TaVN2 (Imm2, #44) was studied in revTPSS (remark: doubtful: it includes the strain energy of another functional's geometry), where its formation energy equals -1.21 eV/atom.

Within PET-OMAD-S (machine-learned potential), Ta6SnSb (F4132) (2 + 2 superlattice) is found to have a formation energy of -0.12 eV/atom.

TiNbSiGe (Pmm2, #25) was studied in AM05, where its formation energy equals -0.46 eV/atom.

Within r2SCAN meta-GGA, CoNiGe4 (R-3m, #166) is found to have a formation energy of -0.08 eV/atom.

Within WC, Si6GeCSn4 (Pc) (2 + 2 superlattice) (remark: doubtful: it includes the strain energy of another functional's geometry) is found to have a formation energy of 0.21 eV/atom.

Within r2SCAN meta-GGA, In2MnAlO6 (P-3m1, #164) (2 + 2 superlattice) (remark: doubtful: it includes the strain energy of another functional's geometry) is found to have a formation energy of -2.28 eV/atom.

Li2BaSi (Pmmn, #59) was studied in DFT (PBE), where its formation energy equals -0.28 eV/atom.

Within AM05, V2TaTiC4 (P2/m, #10) (1 + 1 superlattice) (remark: doubtful: it includes the strain energy of another functional's geometry) is found to have a formation energy of -0.63 eV/atom.

Within r2SCAN meta-GGA, NiPdGe2 (P2_1/m, #11) (1 + 1 superlattice) (remark: doubtful: it includes the strain energy of another functional's geometry) is found to have a formation energy of -0.33 eV/atom.

MnWSi2 (Amm2, #38) was studied in MACE-MPA-0 (machine-learned potential), where its formation energy equals -0.12 eV/atom.

Within DFT (PBE), Mn6ZnHgCN (P4mm, #99) (1 + 1 superlattice) is found to have a formation energy of -0.08 eV/atom.

tetragonal barium dioxide (I4/mmm, #139) was studied in DFT (PBEsol), where its formation energy equals -1.96 eV/atom. In experiments on BaO2 (I4/mmm), the formation enthalpy is -636.4 kJ/mol, or -2.199 eV/atom (298 K).